Crystal; System; Functional; Remark; Result
amorphous TiN₀.₁₉O₁.₇₁ gate dielectric on GaN; -; r²SCAN with hybrid band edges; a learned potential made the glass; VBO (GaN relative to TiN0.19O1.71) 0.358 eV
N_Si substitutional impurity at the CoSi₂(110)∥Si(110) interface; 1.59 × 10¹⁴ atoms per square centimeter; DFT (r2SCAN); "another sort of site lies lower; a lone dopant may differ; an idealized interface; this method failed its lab check"; "barrier height for electrons (ΦB,n) 0.39 eV; Schottky barrier height for holes 0.39 eV"